Formula & Space group & System & Functional & Cubic-to-harmonic force ratio in percent at classical thermal displacements & Percentage contribution of four-phonon processes to the scattering of heat-carrying phonons & Percentage of lattice thermal conductivity from wave-like tunnelling \\
\hline
indium trichloride (InCl$_{3}$) & C2/m, No. 12 & at 600 K & r²SCAN+rVV10 & 27 & 22 & 17 \\
germanous oxide (GeO) & Pca2$_{1}$, No. 29 & at 300 K & r²SCAN+rVV10 & 17 & 7 & 1 \\
hexagonal Ho3CuGeS7 & P6_3 & calculated at 600 K & r2SCAN & 24 & 13 & 24 \\
NbLi$_{8}$O$_{6}$ & P$\bar{1}$, No. 2 & at 300 K & r2SCAN & 19 & 12 & 22 \\
CrO(SeO4) & P-1 & at 300 K & r2SCAN & 16 & 21 & 9 \\
ZrZnSr$_{2}$S$_{5}$ & Cmc2$_{1}$, No. 36 & at 300 K & r2SCAN & 20 & 15 & 17 \\
clinopyroxene MgCaGe$_{2}$O$_{6}$ & - & at 300 K & r2SCAN & 15 & 9 & 13 \\
zinc blende indium monoantimonide & F$\bar{4}$3m, No. 216 & at 600 K & r²SCAN+rVV10 & 28 & 38 & 1 \\
2H-MoSe2 & P63/mmc & at 300 K & r²SCAN+rVV10 & 12 & 3 & 0.00 \\
BiMn$_{3}$B$_{4}$O$_{12}$ & C2, No. 5 & at 300 K & r²SCAN+U & 13 & 9 & 12 \\
AlPTe$_{4}$ & P$\bar{4}$2c, No. 112 & at 300 K & r²SCAN+rVV10 & 18 & 12 & 13 \\
La$_{3}$AsO$_{3}$ & C2/m, No. 12 & at 600 K & r2SCAN & 22 & 13 & 24 \\